Calculated properties

| formula | space group | system | method | result |
|---|---|---|---|---|
| K2Te | Fm-3m | +4.5% uniaxial strain along [001] | r2SCAN meta-GGA | min. optical phonon freq. at Γ (imag. as negative) 101.1 cm-1 |
| Si<sub>4</sub>Ge<sub>3</sub>Sn | Cm, No. 8 | - | r2SCAN meta-GGA | min. optical phonon freq. at Γ (imag. as negative) 38.76 cm-1 |
| WMoGe4 | C2/m | - | DFT (PBEsol) | min. optical phonon freq. at Γ (imag. as negative) 118.8 cm-1 |
| titanium zinc silicide (TiZn<sub>2</sub>Si) | P4/mmm, No. 123 | under biaxial strain of +1% in the (001) plane | MACE-MPA-0 (machine-learned potential) | min. optical phonon freq. at Γ (imag. as negative) 134.7 cm-1 |
| cadmium mercury zinc selenide (Cd<sub>2</sub>HgZnSe<sub>4</sub>) | Cm, No. 8 | - | r2SCAN meta-GGA | min. optical phonon freq. at Γ (imag. as negative) 23.26 cm-1 |
| LaRu<sub>2</sub>GeP | I4mm, No. 107 | (001) in-plane biaxial strain of +2%, no out-of-plane cell relaxation | DFT (PBEsol) | min. optical phonon freq. at Γ (imag. as negative) 103.8 cm-1 |
| LiThNS | R-3m, No. 166 | - | r2SCAN meta-GGA | min. optical phonon freq. at Γ (imag. as negative) 91.79 cm-1; mean clamped-ion dielectric constant 5.746; isotropically averaged refractive index n(λ → ∞) 2.397; signed birefringence (n<sub>ε</sub> − n<sub>ω</sub>) -0.106 |
| M'-type GdTaO<sub>4</sub> | - | under biaxial strain of -1% in the (001) plane | DFT (PBEsol) | min. optical phonon freq. at Γ (imag. as negative) 108.8 cm-1 |
| cesium gold magnesium telluride (CsAuMgTe<sub>2</sub>) | Cmme, No. 67 | under biaxial strain of -1.5% in the (010) plane | DFT (PBEsol) | min. optical phonon freq. at Γ (imag. as negative) -26.21 cm-1 |
| CrB-type NbB | - | under biaxial strain of -0.8% in the (001) plane | DFT (PBEsol) | min. optical phonon freq. at Γ (imag. as negative) 230.7 cm-1 |
| rhombohedral Sb<sub>2</sub>Te<sub>3</sub> | - | applied [1-100]–[11-20] shear of +2.4% | MACE-MPA-0+D3(BJ) (machine-learned potential) | min. optical phonon freq. at Γ (imag. as negative) 54.79 cm-1 |
| Sc<sub>3</sub>Ni<sub>2</sub>Cd intermetallic | P4/mmm, No. 123 | - | DFT (PBEsol) | min. optical phonon freq. at Γ (imag. as negative) 81.91 cm-1 |
| B<sub>3</sub>AlPSb<sub>3</sub> | R3m, No. 160 | - | MACE-MPA-0 (machine-learned potential) | min. optical phonon freq. at Γ (imag. as negative) 52.62 cm-1 |
| L12 Pt<sub>3</sub>In | - | under biaxial strain of +0.8% in the (111) plane | HSE06 hybrid DFT | min. optical phonon freq. at Γ (imag. as negative) 100.7 cm-1 |
| scandium indium sulfide (ScInS<sub>2</sub>) | R-3m, No. 166 | - | DFT (PBEsol) | min. optical phonon freq. at Γ (imag. as negative) 51.85 cm-1 |
| molybdenum nitride (MoN) | P6<sub>3</sub>/mmc, No. 194 | - | MACE-MPA-0 (machine-learned potential) | min. optical phonon freq. at Γ (imag. as negative) 105.3 cm-1 |